Computed values

Q: What does r2SCAN+rVV10 give for a W atom (in C5O5W; bonded to 5 C, and to Si of the surface) of reacted W(CO)6 (split into C5O5W (on Si) and CO (on Si)) on clean Si(100)-p(2×2) surface with asymmetric dimers (surface coverage 0.85 nm⁻²) (remark: other products may be lower)?
A: The minimum bond distance r$_{min}$(W–C) is 1.95 Å, the longest W–C bond length is 2.08 Å, the distance from adsorbate W to the bonded surface Si atom is 2.64 Å and the vertical position with respect to the top non-H surface atom prior to adsorption is 2.2 Å.

Task: estimate the r2SCAN+rVV10 result for a W atom (bonded to 6 C, and to Si of the surface) of intact adsorbed W(CO)6 on bare C54-TiSi2(001) (coverage 0.64 per nm²) (remark: the thin slab distorts; the surface is metastable, as it has a lower form; at best metastable, as a reacted form is lower).
Answer: minimum bond distance r$_{min}$(W–C) 1.99 Å, longest W–C bond length 2.32 Å, distance from adsorbate W to the bonded surface Si atom 2.67 Å and vertical position with respect to the top non-H surface atom prior to adsorption 2.5 Å